{"formula": "HNMe2 adsorbed on fluorinated anatase TiO2(001), with 4.7 terminal F per nm²", "case": "intact molecule, surface coverage 0.78 nm^-2", "xc": "r²SCAN+rVV10", "remark": "the real surface's reconstruction is left out", "shortest bond from adsorbate N to surface Ti [Å]": 2.18, "largest change in C-N bond length on adsorption [Å]": 0.028, "largest change in C-H bond length on adsorption [Å]": -0.010}